Q: What does DFT (r2SCAN) give for W substituting for Ir in Nb3Ir (Pm-3n) (1 in 8)?
A: The electronic DOS in a window of about ±0.4 eV centered on the Fermi energy is 0.671 states/eV per atom.